r2SCAN meta-GGA gives Co3 Ni4 Pd1 [No. 12] a net magnetic moment of 1.09 μB/atom.

WC predicts that Fe2 Mn2 Ni3 Pt1 [No. 12] has a net magnetic moment of 0.00 μB/atom.

HSE06 hybrid DFT predicts that Mn1 Pt1 Zn2 [No. 139] (at 3 GPa) has a net magnetic moment of 1.11 μB/atom.

r2SCAN meta-GGA gives BaAg2MnO4 [I222] a net magnetic moment of 0.38 μB/atom.

HSEsol gives Fe1 Pd3 [No. 139] a net magnetic moment of 1.06 μB/atom. As measured, Fe1 Pd3 (Cu3Au type, Pm-3m) has a saturation moment per atom of 1.1 μB (polycrystal, atomically ordered, extrapolated to 0 K, magnetisation).

AM05 predicts that Fe6BP2 [P-62m] (spins ferromagnetic) has a net magnetic moment of 1.26 μB/atom.

r2SCAN meta-GGA gives Na2VS2F [C2/m] (+2.25% shear strain between [010] and [100]) a net magnetic moment of 0.00 μB/atom.

HSE12s predicts that BaSmGe2 [Cmcm] has a net magnetic moment of 1.53 μB/atom.

DFT-LDA gives C14H8Fe2N6O4S4 [No. 2] (at 2 GPa) a net magnetic moment of 0.05 μB/atom.

PBEsol+SOC predicts that Ag1 Cu1 Fe2 Pd6 [No. 8] has a net magnetic moment of 0.74 μB/atom.

SOGGA predicts that Pd5 V1 [No. 65] has a net magnetic moment of 0.08 μB/atom.

PBEsol+SOC gives L12 VPd3 a net magnetic moment of 0.31 μB/atom.

r2SCAN meta-GGA gives Ba2 Ni1 O6 Pt1 [No. 166] (on the lattice of Sr2PtNiO6) (remark: doubtful: the run may have ended in a false, metastable or unconverged electronic or spin state) a net magnetic moment of 0.12 μB/atom.

HSE06 hybrid DFT gives PrAuO3 [R-3c] (on the lattice of PrCuO3) a net magnetic moment of 0.40 μB/atom.

HSE06 hybrid DFT gives Co1 Cu3 Ni4 [No. 10] a net magnetic moment of 0.70 μB/atom.

GGA-PBEsol gives Sn1 Ti7 [No. 139] a net magnetic moment of 0.07 μB/atom.

rVV10 predicts that CoIrAl [F-43m] (spins parallel) has a net magnetic moment of 0.72 μB/atom.

r2SCAN meta-GGA predicts that Ir1 Mn1 Pt6 [No. 139] (+2.4% biaxial strain in the (001) plane) has a net magnetic moment of 0.00 μB/atom.

rVV10 predicts that CrSeBr (chromium selenide bromide) [No. 12] (on the lattice of CrTeBr) has a net magnetic moment of 1.00 μB/atom.

LDA+SOC predicts that Co1 Fe2 Ni1 [No. 139] has a net magnetic moment of 1.51 μB/atom.

HSE06 hybrid DFT predicts that MnSe [Cmcm] (on the lattice of TiSe) has a net magnetic moment of 2.50 μB/atom.

HSE06 hybrid DFT gives Al1 Nb2 O8 V1 [No. 8] (spins alternating (010) planes) a net magnetic moment of 0.00 μB/atom.

GGA-PBEsol gives trirutile WV2O6 (-1.5% uniaxial strain along [100]) a net magnetic moment of 0.40 μB/atom.

SOGGA predicts that TiAlO3 [Pnma] has a net magnetic moment of 0.20 μB/atom.

DFT-LDA gives rocksalt uranium monobismuthide a net magnetic moment of 1.33 μB/atom.

DSH predicts that Cs1 Gd1 S2 [No. 194] has a net magnetic moment of 1.75 μB/atom.

HSE06 hybrid DFT predicts that ScMnAsO [P4/nmm] (spins 90° spiral) (remark: doubtful) has a net magnetic moment of 0.00 μB/atom.

HSE06 hybrid DFT gives F8 Mn1 O2 V2 [No. 12] (at 1 GPa) a net magnetic moment of 0.38 μB/atom.

rVV10 gives C14H22CuN4 [No. 2] (at 1 GPa) (remark: doubtful: the cell isn't fully relaxed) a net magnetic moment of 0.02 μB/atom.

DFT-LDA predicts that Al1 Nd1 Si2 [No. 164] (+1.6% biaxial strain in the (0001) plane) has a net magnetic moment of 0.86 μB/atom.

r2SCAN+rVV10 gives F12 Fe1 Mn3 Pb2 [No. 5] a net magnetic moment of 1.06 μB/atom.

r2SCAN+D3(BJ) gives Fe1 Ta1 Te3 [No. 11] (spins alternating (010) planes) a net magnetic moment of 0.00 μB/atom.